Computed values

Task: estimate the r2SCAN-L result for Co₄Pt₅Zn (space group P4/mmm).
Answer: average DOS within approximately ±0.4 eV of the Fermi level 0.898 states/eV per atom, spin polarization near the Fermi level -60.50 % and largest on-site spin moment 1.996 Bohr magnetons

Task: estimate the HSE06 result for a neutral Zr vacancy in SrZrPd2 (space group P4/mmm) (32-atom cell).
Answer: average DOS within approximately ±0.4 eV of the Fermi level 0.503 states/eV per atom

Q: What does r2SCAN+rVV10 give for Ag₆ZnSn₂ (space group Immm)?
A: The average DOS within approximately ±0.4 eV of the Fermi level is 0.313 states/eV per atom.

Task: estimate the PBEsol result for a neutral W-on-Cr antisite in WCr4 (space group I4/m) (25-atom cell).
Answer: average DOS within approximately ±0.4 eV of the Fermi level 0.756 states/eV per atom